Simulation summary

Formula & Symmetry & Case & Method & Remark & Result \\
\hline
Si & Fd-3m & ordered alloy with Ga on 1 of 16 Si sites, neutral Si15Ga cell of symmetry F-43m, in shear on (111) along [11-2], other stresses relaxed & r2SCAN & - & relative change in shear-plane spacing at 1.4% shear strain 0.0 %; relative change in shear-plane spacing at 3.5% shear strain -0.1 %; relative change in shear-plane spacing at 7% shear strain -0.2 %; relative change in shear-plane spacing at 10.5% shear strain -0.2 %; relative change in shear-plane spacing at 14% shear strain -0.2 %; relative change in shear-plane spacing at 17.5% shear strain -0.2 % \\
GaAs & #216 & ordered P-for-As substitution (1 per 4 As sites), neutral Ga4As3P cell of symmetry P-43m, in shear on (111) along [11-2], other stresses relaxed & r2SCAN & - & relative change in shear-plane spacing at 1.4% shear strain 0.0 %; relative change in shear-plane spacing at 3.5% shear strain 0.0 %; relative change in shear-plane spacing at 7% shear strain 0.0 %; relative change in shear-plane spacing at 10.5% shear strain 0.1 %; relative change in shear-plane spacing at 14% shear strain 0.2 %; relative change in shear-plane spacing at 17.5% shear strain 0.2 % \\
Ge & #227 & under a constant hydrostatic tension of 2 GPa, in shear on (111) along [11-2], other stresses relaxed, stress and strain counted from the hydrostatic state & r2SCAN & - & relative change in shear-plane spacing at 42% shear strain -0.6 % \\
InP & #216 & in shear on (001) along [100], other stresses relaxed & r2SCAN & past the peak, where the crystal may have given way & relative change in shear-plane spacing at 30.6% shear strain 12.5 % \\